Calculated properties

compound & symmetry & method & E$_f$ [eV per atom] & experimental value \\
\hline
Zr4BN3 & Pm-3m & DFT (r2SCAN) & -1.67 & - \\
CaFeSi$_2$O$_6$ hedenbergite & - & r2SCAN+U & -2.93 & formation enthalpy = -2839 kJ/mol (clinohedenbergite, 298 K, assessed, adjusted to phase-equilibrium data) \\
V72MnGe23N24 & Fmm2 & DFT (r2SCAN) & -0.80 & - \\
Ba7CaSn12O32 & Cm & r2SCANh & -2.27 & - \\
Rb$_2$NaCeF$_6$ (rubidium sodium cerium fluoride) & Fm$\bar{3}$m, cubic & HSEsol & -3.40 & - \\
Gd$_3$Ni$_2$Si$_2$N$_3$ & I4/mmm, tetragonal & DFT (r2SCAN) & -1.31 & - \\
La$_{24}$BiIn$_7$O$_{48}$ (lanthanum bismuth indium oxide) & Cm, monoclinic & HSEsol & -3.09 & - \\
Nb$_2$Ge (niobium germanide) & Pnma, orthorhombic & DFT (r2SCAN) & -0.51 & - \\
Zr$_{10}$Sn$_7$ intermetallic & P$\bar{3}$1m, trigonal & r2SCAN+rVV10 & -0.68 & - \\
As3Te4 & R-3m & DFT (LDA) & 0.03 & - \\
CoAl$_2$F$_9$ (cobalt aluminum fluoride) & P$\bar{3}$m1, trigonal & DFT (r2SCAN) & -3.26 & - \\
RbCO & I4/mmm & DFT (r2SCAN) & -0.92 & - \\
MgC$_2$S$_2$O$_6$F$_6$ & R$\bar{3}$, rhombohedral & HSE06+D3 & -1.75 & - \\
zinc-blende GaP & F-43m & DFT (r2SCAN) & -0.53 & formation enthalpy = -102.5 kJ/mol (zincblende, 300 K) \\
Sr$_3$O(CO$_4$) & I4/mcm, tetragonal & DFT (r2SCAN) & -2.62 & - \\
Mg5Au2Cd4 & Pbam & DFT (r2SCAN) & -0.29 & - \\